Simulation summary

S (Pa-3), (221) slab | r2SCAN+D4 | surface energy: 0.14 J/m²
full-Heusler Fe2TiGe (Fm-3m), (111) surface, no spin | DFT-r2SCAN (remark: may be polar) | surface energy: 3.20 J/m²
LiBe4P3 (R-3m), (0001) slab | DFT-r2SCAN (remark: may be polar) | surface energy: 1.17 J/m²
ordered CdTe0.5S0.5 (I-42d), (001) slab | r2SCAN+rVV10 | surface energy: 0.54 J/m²
InSe (I41/a), (301) slab | r2SCAN+rVV10 | surface energy: 0.25 J/m²
Cr3TeSe2 (R-3m), (01-15) slab | r2SCAN+rVV10 | surface energy: 0.68 J/m²
ScBP2 (I-42d), (102) slab | DFT-r2SCAN | surface energy: 0.66 J/m²
BNO4 (P21), (10-1) slab | r2SCAN+rVV10 (remark: perhaps lowered by a distortion) | surface energy: 0.17 J/m²
antifluorite Mg2Ge, (111) slab | DFT-r2SCAN | surface energy: 0.65 J/m²
ZrIr4Zn (P4/mmm), (001) surface | DFT-r2SCAN | surface energy: 1.96 J/m²
L12 Fe3Ga, (110) slab | DFT-r2SCAN | surface energy: 2.28 J/m²
CuZrS2 (P3m1), (01-12) slab | DFT-r2SCAN | surface energy: 0.42 J/m²